Simulation summary

When an O atom (neighbours Ga at 1.81 Å (which has 4 O), In at 2.09 Å (6 O), In at 2.14 Å (6 O)) in amorphous phase of InGaZnO$_4$ (270 K/ps quench) (quenched, defect-free, sample ID 6) is calculated with r2SCAN meta-GGA (remark: not checked against measurements; a learned potential made the glass), the O 1s BE shift (initial state only) vs. mean O BE of the defect-free film is -0.18 eV.